First-principles data

MnFe3Co2Ni2 (#38), at 15 GPa; SOGGA11; average DOS within approximately ±0.2 eV of the Fermi level: 1.366 states/eV per atom; spin polarization ratio near the Fermi energy: 20.09 %; maximum local spin moment: 1.848 Bohr magnetons